the free ion's multiplets gives TmMg5Tl3 in Amm2, #38 a free f ion's effective moment at 300 K of 7.6 μB. the free ion's multiplets gives Eu2CH2 in P-3m1 a free f ion's effective moment at 300 K of 3.1 μB. the free ion's multiplets predicts that Yb2NiCu in Amm2, #38 has a free f ion's effective moment at 300 K of 4.5 μB. the free ion's multiplets gives CaSm3C in Pm-3m, #221 a free f ion's effective moment at 300 K of 1.6 μB. the free ion's multiplets predicts that SmAuAs2 in Pnma has a free f ion's effective moment at 300 K of 1.6 μB. the free ion's multiplets gives NaGdSiS4 in Pnma, #62 a free f ion's effective moment at 300 K of 7.9 μB. the free ion's multiplets predicts that EuAl(BO3)2 in R-3, #148 has a free f ion's effective moment at 300 K of 3.1 μB. the free ion's multiplets gives EuSO4 in Cmcm a free f ion's effective moment at 300 K of 7.9 μB. the free ion's multiplets gives UHf2ZrN4 in R-3m, #166 a free f ion's effective moment at 300 K of 3.7 μB. the free ion's multiplets gives SmGa2 in P6/mmm, #191 a free f ion's effective moment at 300 K of 1.6 μB. the free ion's multiplets gives LaEuO3 in P3m1, #156 a free f ion's effective moment at 300 K of 3.1 μB. the free ion's multiplets gives EuAlSiN3 in P2_1, #4 a free f ion's effective moment at 300 K of 7.9 μB. the free ion's multiplets predicts that YbBrF in P4/nmm, #129 has a free f ion's effective moment at 300 K of 0.00 μB.